First-principles data

1. zirconium niobium tantalum nitride (ZrNb₄TaN₆) (P3m1): PET-OMat-S (machine-learned potential) shear modulus (Hill average) 84.31 GPa, Young's modulus (Hill average) 228.5 GPa, elastic constant C11 364.8 GPa, elastic constant C12 193.3 GPa, elastic constant C13 229.8 GPa, elastic constant C33 327.8 GPa
2. CoAu intermetallic (R-3m), on the lattice of AgAu: DFT (PBEsol) density of states within about 0.2 eV of the Fermi level 1.391 states/eV per atom, mean Fermi velocity 2.863 10⁵ m/s, spin polarisation near the Fermi level -77.79 %, largest spin moment on one atom 1.960 μB
3. Ta₃V intermetallic (P2/m), +0.8% biaxial strain in the (001) plane: DFT-LDA calculated band gap 0.00 eV
4. cobalt niobium sulfide (CoNbS₄), 2D sheet: DFT (PBE) ionization energy 5.26 eV